Computed values

| compound | system | theory | Bader charge on Cu in the ground state [e] | Bader charge on Cu in the core-hole state, including the charge of the hole [e] |
|---|---|---|---|---|
| bare Cu(100) | surface Cu atom (bonded to 8 Cu, and to O of the adsorbate; 0.1 Å above the adsorbate-free surface's top heavy atom) beside intact adsorbed HCOOH, coverage 0.99 per nm² | r2SCAN on r2SCAN+rVV10 geometries | 0.18 | 0.67 |